First-principles data

URhGe [Pnma]; r2SCAN; electronic DOS at the Fermi energy: 0.73 per eV per atom
AmZrF6 [Cmme]; r2SCAN; effective mass of electrons: 13.00 m_0
C13H14N2 [P-1]; r2SCAN+rVV10; mean Bader effective charge QB of C: 0.13 e; mean Bader effective charge QB of H: 0.07 e; mean Bader effective charge QB of N: -1.35 e
RbSrTiBr6 [Cc]; r2SCAN+U+rVV10; magnetic moment per atom: 0.11 μB/atom
GdBi3Cr4O12 [Pm]; r2SCAN+U; calculated minimum direct band gap: 2.88 eV; calculated E_gap with SO coupling: 2.27 eV
W2Fe3Co [P63/mmc]; r2SCAN; bulk modulus K: 234 GPa
Fe3Cl8 [C2/m]; r2SCAN+U+rVV10; magnetic moment per atom: 0.00 μB/atom
Mg4AgAl [I422]; r2SCAN; Ag 4d partial density of states at the Fermi level per eV per Ag atom: 0.040; Al 3p partial density of states at the Fermi level per eV per Al atom: 0.53
Cs2SeF6 [P-3m1]; r2SCAN shifted to the HSE06 gap; direct absorption edge (α = 1 μm⁻¹): 5.75 eV; calculated E_onset − Eg: 0.26 eV; direct absorption edge (α = 10 μm⁻¹): 5.75 eV; optical absorption coefficient for vertical transitions at a wavelength of 589 nm: 0.00 per μm; maximum theoretical PV efficiency for a 0.5-micrometer-thick absorber (direct absorption only): 0.0 %
Ru5Al4Si [P4/mmm]; r2SCAN; cell volume per atom: 13.0 Å3/atom
ScIr2Sn2 [Pmmn]; r2SCAN; CIELAB lightness: 74; a*: 1; color parameter b*: 3; chroma C*: 3
Sc5Ni2Ge [I4/mcm]; r2SCAN; dip position in the reflection spectrum: 490 nm; minimum reflectance of the dip: 44 %